Computed values

| formula | space group | case | functional | remark | result |
|---|---|---|---|---|---|
| tetragonal AuPt5 | P4/mmm | Ga_Pt (site 3 of 3), 1 out of 20 | DFT-r2SCAN | - | cell length a 2.807 angstrom; unit-cell edge length c 11.88 angstrom; mean dopant–neighbour distance over the 12 closest atoms 2.759 angstrom; change in average atomic volume -0.337 % |
| CdAl4P4S | Cm | - | DFT-PBEsol | - | optical absorption threshold at 10 per micron 3.159 eV; 589 nm reflectivity 28.17 %; optical constant n at 589 nm 3.262; k at 589 nm 0.003; optical constant n at 193 nm 1.478; k at 193 nm 2.536 |
| tetragonal In3Sc2 | P4/m | (100) slab, 17.7 Å thick film | DFT-PBEsol | - | surface energy σ 1.15 J/m^2 |
| orthorhombic ordered Mg0.5Cd0.5Se | Pmc21 | - | TM | - | calculated maximum gap around the Fermi energy 1.799 eV; calculated energy gap between occupied and unoccupied states 1.799 eV |
| tetragonal RhNb8 | I4/mmm | - | PET-MAD-S 1.6 (machine-learned potential) | - | E_f -0.14 eV/atom |
| tetragonal Bi2SnGa2 | I4/mmm | Pb_Sn, 1 out of 5 | DFT-PBEsol | - | cell length a 3.832 angstrom; unit-cell edge length c 17.50 angstrom; mean dopant–neighbour distance over the 8 closest atoms 3.352 angstrom; change in average atomic volume 0.584 % |
| C14 Cr2Ti | - | (10-10) slab, 8.4 Å thick film | DFT (LDA) | - | electron work function 3.86 eV |
| As3PSe6 | Cm | - | r2SCAN+D3(BJ) | - | E_f -0.06 eV/atom |
| rhombohedral Pd4Zr3 | R-3 | Ni_Pd (site 2 of 3), 1 out of 16 | DFT-HSE06 | - | DOS within ~0.4 eV of EF 0.524 states/eV per atom |
| orthorhombic SnHf2GeO8 | Cmm2 | Pb_Sn, 1 out of 4 | DD-r2SCANH | - | calculated maximum gap around the Fermi energy 4.644 eV; calculated energy gap between occupied and unoccupied states 4.644 eV |
| Ba2PoMnO6 | Fm-3m | - | TM | not the ground state | largest local magnetic moment (spin contribution) 2.778 Bohr magnetons |
| ScPtIn2 | I4/mmm | - | r2SCAN+SOC | doubtful: it includes the strain energy of another functional's geometry | E_f -0.68 eV/atom |
| In8Al | I4/mmm | (100) surface, 15.2 Å film | DFT-HSE06 | - | electron work function 3.96 eV |
| hexagonal GeSi2 | P63/mmc | Sb_Ge, 1 out of 12 | rev-vdW-DF2 | doubtful: it includes the strain energy of another functional's geometry | substitution energy 0.97 eV |
| trigonal Nb2ZrCN2 | P-3m1 | - | PET-OMat-S (machine-learned potential) | - | B0 246 GPa |
| tetragonal Zn4Cu4Au | I4/mmm | Hg_Zn, 1 out of 12 | r2SCAN+SOC | doubtful: it includes the strain energy of another functional's geometry | substitution energy 0.74 eV |